{"compound": "polar Pca2₁ phase of Hf0.5Zr0.5O2 doped with N on 3.12% of anion sites and compensated by vacancies on 1.56% of O sites", "system": "(001) film, -2% biaxial strain, Hf16Zr16O61N2 SQS cell, single domain, axis 1 = long axis, axis 3 ∥ P (fluorite reference)", "method": "r²SCAN+rVV10", "remark": "not checked against measurements; functionals disagree widely", "piezoelectric modulus d33,f of a laterally clamped film along the surface normal [pm/V]": -1.30}
{"compound": "monoclinic gallia", "system": "substitutional mercury on the gallium site, charge +1, spin 1, on the Ga site with 6 O at a mean 2.00 Å, about Cs symmetry, nucleus: Hg with 6 O at 2.09 to 2.20 Å, part of the defect and with the most spin", "method": "PBEsol on HSE06 geometries", "remark": "the isotropic part lacks core polarization", "Fermi contact hyperfine coupling of ¹⁹⁹Hg [MHz]": -653, "anisotropic ¹⁹⁹Hg hyperfine constant b (A∥ = a + 2b) [MHz]": -16.3}
{"compound": "SiMe3Cl adsorbed on hydroxylated α-Al2O3(1-102), with 4.1 terminal OH and 4.1 bridging OH per nm²", "system": "molecularly adsorbed at 0.82 per nm²", "method": "r²SCAN+rVV10", "remark": "not checked against measurements; at best metastable, as a reacted form is lower in r2SCAN+rVV10", "ΔE_ads (negative means binding) [eV]": -0.56}
{"compound": "Ag (elemental silver)", "space_group": "No. 225", "system": "rhodium diffusing by the vacancy mechanism, substituting for Ag, as a complex with a vacant Ag site", "method": "r2SCAN", "remark": "this method missed its lab check on differences between solutes", "intrinsic diffusion activation energy (equilibrium vacancies) [eV]": 2.10, "activation energy for diffusion with a frozen-in vacancy concentration [eV]": 1.26}